Simulation summary

r2SCAN predicts that Sr3Al2Si2 (Immm, #71) has a high-frequency edge of the phonon DOS of 400 cm⁻¹, a DOS-weighted average phonon frequency ωav of 177 cm⁻¹, a first-moment Debye temperature of 339 K, a maximum phonon gap of 17 cm⁻¹, a vibrational zero-point energy of 32.9 meV per atom and a specific heat cv at 298 K of 0.435 J/(g K).